With r2SCAN+U, we obtain for NaBaFeAmO6 [F-43m] an electron DOS effective mass of 6.3 mₑ, a CB effective density of states at room temperature of 4e+20 per cm³, an energy offset of the next same-spin conduction band of 0.55 eV, an energy offset to the CBM of the other spin channel of 1.56 eV, an effective hole mass of 5.9 mₑ and a mh* (DOS) of 10 mₑ.
Calculations on T-phase BiFeO3 with r2SCAN+U yield a VB1–VB2 splitting in the spin channel of the VBM of 0.00 eV.
Calculations on FeTiV4O12 [C2] with r2SCAN+U shifted to the HSE06 gap yield a refractive index at 589 nm nearly parallel to a* of 2.32, a refractive index at 9° from [001] at a wavelength of 589 nm of 2.44 and an index of refraction along b at a wavelength of 589 nm of 2.55.
Calculations on Y2Mo2Si2C [C2/m] with r2SCAN yield a ⟨V_Bader⟩(Y) of 15.1 Å^3, a ⟨V_Bader⟩(Mo) of 17.6 Å^3, a ⟨V_Bader⟩(Si) of 21.5 Å^3 and a ⟨V_Bader⟩(C) of 14.5 Å^3.
Calculations on Li5NBr2 [Immm] with r2SCAN + SOC yield a SOC-induced valence-band spin splitting of 0.00 meV, a k-linear spin-splitting coefficient of the valence band of 0.00 eV Å, a spin splitting ΔCB of 0.00 meV and a k-linear conduction-band spin-splitting coefficient of 0.00 eV Å.
Calculations on alpha-PdSn2 with r2SCAN yield a modulus of rigidity (G) of 30.4 GPa, a tensile modulus of 82.3 GPa, a Poisson ratio of 0.35, a ρ_calc of 8.72 g/cm3, a hydrostatic bulk modulus of 92.0 GPa and a universal anisotropy index (5G_V/GR + KV/KR − 6) of 0.49.
With r2SCAN+rVV10, we obtain for TlBr2F [C2/m] an EFG tensor eigenvalue Vzz for F of 8.63 ×10²¹ V/m² and a F quadrupolar asymmetry parameter ηQ of 0.97.
With r2SCAN shifted to the HSE06 gap + SOC, we obtain for Sr2Bi2S5 [P-3m1] a calculated E_onset − Eg of 0.04 eV, a direct-transition absorption onset at α = 10 × 10⁴ cm⁻¹ of 2.09 eV, an absorption coefficient at 589 nm from direct transitions of 11 per μm and a maximum theoretical PV efficiency for a 0.5-micrometer-thick absorber (direct absorption only) of 29.9 %.